DFT results

## gas-phase dissociative ionization e⁻ + C5Me5H → C10H15⁺ (SMILES [CH2]C1=C(C)C(C)C(C)=C1C) + H + 2 e⁻, parent molecule: pentamethylcyclopentadiene
ωB97M-V//ωB97X-D3(BJ) results
thermochemical threshold energy at 0 K: 10.27 eV

## reaction MoClBr(g) + e⁻ → MoCl(g) + Br⁻(g)
ωB97M-V//ωB97X-D3(BJ) results
remark: not checked against measurements
thermochemical threshold energy at 0 K: 0.03 eV